## hcp Ru (P63/mmc), (10-10) surface, 7.0 Å film
DFT-PBEsol results
work function: 4.95 eV
observed: work function = 4.6 eV (single crystal, (10-10) face, recommended from several methods)

## CdHgTe2 (P3m1), (11-20) surface, 9.2 Å film
DFT-HSE06 results
calculated band gap: 1.88 eV

## Ni₃CoHf₆Si₆ (Cm, No. 8)
optB88-vdW results
density of states within about 0.4 eV of the Fermi level: 0.542 states/eV per atom

## CuCo₂ (101̄0) (P3̄m1, No. 164), thickness t = 8.5 Å
MEAM (force field) results
surface energy: 1.85 J/m²

## Nb2O5 (Pmmn), (010) surface, 12.9 Å film
HSE06@PBE results
ionization potential: 6.96 eV
observed: Nb2O5 (phase not stated): ionisation energy = 7.79 eV

## Sn₂Ni₂CuAu₃ (Amm2, No. 38), copper-site silver, site fraction 1/4
DFT-PBE results
remark: doubtful: it includes the strain energy of another functional's geometry
substitution energy: 0.41 eV

## CuMn (101̄0) (R3̄m, No. 166), thickness t = 5.6 Å
rev-vdW-DF2 results
remark: doubtful
work function: 4.81 eV

## Pd3Au2CuSn6 (P-3m1)
SevenNet-0 (machine-learned potential) results
bulk modulus: 83 GPa

## AlGaInSb₃ (010) (Imm2, No. 44), thickness t = 4.4 Å
PBE+D3(BJ) results
calculated smallest direct gap: 0.860 eV

## LiAg2Br3 (Cmmm), (010) surface, 8.4 Å film
WC results
surface energy: 0.20 J/m²

## Nb₂Zr₂Ba₃O₁₂ (R3̄m, No. 166)
DFT-PBEsol results
hole mass (harmonic mean over directions): 1.333 m_e

## ordered Sn₀.₅Si₀.₅O₂ (010) (Cmmm, No. 65), thickness t = 9.7 Å
DFT-PBEsol results
surface energy: 1.35 J/m²